According to HSE06, GaGeO3 [R-3, #148] has a theoretical energy gap of 1.28 eV.

According to HSE06, ordered HgTe0.5S0.5 [I-42d, #122] has a theoretical energy gap of 0.00 eV.

According to G0W0 with spin-orbit coupling, Ga2Te3 [Cc] has a theoretical energy gap of 1.44 eV. As measured, Ga2Te3 (F-43m) has a band gap of 1.1 eV (298 K).

According to r2SCAN, Ce3GeTe2 [C2/m, #12] has a theoretical energy gap of 0.00 eV.

According to HSE06, chalcopyrite CuAlSe2 [I-42d, #122] has a theoretical energy gap of 2.30 eV. Experiment gives CuAlSe2 (I-42d) a band gap of 2.65 eV (chalcopyrite, 110 K, direct).

According to HSE06, Ca6MoO8 [Fm-3m, #225] has a theoretical energy gap of 1.81 eV.

According to HSE06, Sr4Hf3SnO12 [P-1, #2] has a theoretical energy gap of 5.93 eV.

At the HSE06 level, FeSi2 [Cmce] shows a theoretical energy gap of 1.63 eV. Measurements on it find a band gap of 0.88 eV (thermal gap, extrapolated to 0 K, intrinsic resistivity).

According to HSE06, PrOBr [P4/nmm, #129] (remark: 4f levels left out) has a theoretical energy gap of 5.52 eV.

According to HSE06, monticellite (CaMgSiO4) [Pnma, #62] has a theoretical energy gap of 6.58 eV.

At the HSE06 level, CuAlOSe [P4/nmm, #129] shows a theoretical energy gap of 0.70 eV.

According to DD-RSH-CAM with spin-orbit coupling, Ag2AlBS4 [I-4] has a theoretical energy gap of 3.69 eV.